trigonal Ni2Al3 in P-3m1, unsupported 0.76-nm-thick nanosheet with (10-10) faces, made, 7 atomic layers, both faces Al-terminated by r²SCAN => relaxed interlayer distance between layers 1 and 2 from the top 1.093 Å, relaxed interlayer distance between layers 2 and 3 from the top 1.168 Å, relaxed interlayer distance between layers 3 and 4 from the top 1.150 Å